First-principles data

low-density a-InGaZnO$_4$ model with ρ = 5.24 g·cm⁻³, In atom (bonded to 5 O; to 6 O without the defect; 3.59 Å from the defect) at an O vacancy holding one H (charge +1; as H on metal; the missing O was bonded to 2 Ga and 1 Zn; nearest metals Ga at 1.8 Å, Ga at 2.1 Å, Zn at 2.7 Å, In at 3.6 Å and In at 3.9 Å) by LAK on r2SCAN geometries (remark: such values missed their lab check, which had only other elements; a learned potential made the glass) => C_Q(¹¹⁵In) -309 MHz